Calculated properties

## chlorinated α-Al2O3(0001) surface with 5.1 terminal Cl/nm² and 5.1 bridging OH/nm², etch step *AlCl + HF(g) → *AlCl-F + H (on 1 O) (HF splitting its H-F bond), simulation box with 1.37 nm² in-plane area
r2SCAN+rVV10 results
remark: charges from the smooth valence density
total Bader charge of the atoms that came from the gas (with the products adsorbed): -0.14 e

## pristine (111) facet of bixbyite-phase In2O3, etch step COF2(g) → COF (on 1 In and 1 O) + F (on 2 In), with the surface's In-O parted (COF2 breaking its C-F bond), simulation box with 1.78 nm² in-plane area
r2SCAN+rVV10 results
remark: charges from the smooth valence density
total Bader charge of the atoms that came from the gas (with the products adsorbed): -0.23 e

## 4H-SiC(000-1) with a monolayer of H (one on each outermost C atom), etch step (*Si)3CH + F2(g) → (*Si)2CHF + *SiF (F2 breaking the C-Si back bond), simulation box with 0.98 nm² in-plane area
r2SCAN+rVV10 results
remark: on the hexagonally stacked one of this polytype's two terraces; charges from the smooth valence density
total Bader charge of the atoms that came from the gas (after the step, with any gaseous product gone): -1.50 e